Calculated properties

Q: What does HSE06@PBE give for WMo3Te8 (Pmm2)?
A: The theoretical lowest direct bandgap is 1.270 eV.

Q: What does DFT (PBEsol) give for Tl2InBiF6 (Fm-3m)?
A: The formation enthalpy is -1.85 eV atom⁻¹.

Task: estimate the PET-OMat-S (machine-learned potential) result for SrLi2Si2 (I4/mmm).
Answer: bulk modulus B0 34 GPa

Task: estimate the DFT (PBEsol) result for Pb2TiMoO6 (Fm-3m) (remark: doubtful).
Answer: net magnetization 0.00 Bohr magnetons per atom

Task: estimate the PET-OMAD-S (machine-learned potential) result for SrHfO3 (Cmcm).
Answer: V/N 13.4 Å^3/atom

Task: estimate the GFN1-xTB (tight binding) result for In6N5P (P3m1).
Answer: modulus of rigidity (Hill average) 23.94 GPa, Young's modulus (Voigt–Reuss–Hill average) 64.55 GPa, C11 104.0 GPa, C12 51.61 GPa, C13 50.71 GPa and C33 124.6 GPa

Q: What does DFT-LDA give for Sn2SSe (Pmn21) (at 4 GPa)?
A: The V/N is 22.5 Å^3/atom.

Q: What does DFT-LDA give for delta1-MoN (+2% uniaxial strain along [1-100])?
A: The lowest ω_opt(Γ) (< 0 if imaginary) is 505.5 cm^-1.